{"compound": "hexagonal lanthanum oxide", "system": "Fe substituting for La (Fe_La), charge +3, spin 2, about C1 symmetry, nucleus: La with 7 O at 2.32 to 2.79 Å, 3.44 Å from the atom with the most spin", "method": "HSE06", "remark": "this charge is never the stable one; a lower, rearranged state exists", "net unpaired spin inside the atomic Voronoi polyhedron [electrons]": 0.005, "PAW-sphere s spin population of the atom [electrons]": 0.001, "local p-channel spin population (PAW-sphere projection) [electrons]": 0.002, "Nd↑ − Nd↓ in the atom's PAW sphere [electrons]": 0.001}
{"compound": "NiSi2", "space_group": "Fm-3m", "system": "fluorite-type structure, in shear on (001) along [110], other stresses relaxed", "method": "r2SCAN", "deformation energy (1.4% strain in shear) [meV per atom]": 0.8, "deformation energy (3.5% strain in shear) [meV per atom]": 4.9, "deformation energy (7% strain in shear) [meV per atom]": 18.0, "deformation energy (10.5% strain in shear) [meV per atom]": 38.0, "deformation energy (14% strain in shear) [meV per atom]": 63.6, "deformation energy (17.5% strain in shear) [meV per atom]": 95.0}
{"compound": "hydroxylated (-111) face of monoclinic-phase HfO2 with singly coordinated OH at 2.3 nm⁻² and bridging OH at 2.3 nm⁻²", "system": "band of the Hf-O stretch of OH bonded to Hf (mixed with the motion of the slab's own bonds; one mode per cell) at the reacting site before the step O-H* + Ru(EtCp)(dmpd) → O-Ru(EtCp)* + Hdmpd (dmpd = 2,4-dimethylpentadienyl), slab model with a cell area of 1.3 nm²", "method": "r2SCAN+rVV10", "remark": "less sure, as it couples to atoms that were held", "weight of the assigned motion in the band [%]": 52}
{"compound": "wurtzite aluminum nitride", "space_group": "P63mc", "system": "Ca–Zr defect pair (Ca_Al–Zr_Al), charge +1, spin 1/2, about C1 symmetry, nucleus: N with 4 Al at 1.85 to 1.91 Å, 2.78 Å from the atom with the most spin", "method": "DD-PBE0 on HSE06 geometries", "a_iso(¹⁴N) [MHz]": 3.34, "axial part b of the ¹⁴N hyperfine interaction (A∥ = a_iso + 2b) [MHz]": 3.09, "CQ(¹⁴N) [MHz]": 0.10, "net unpaired spin inside the atomic Voronoi polyhedron [electrons]": 0.053}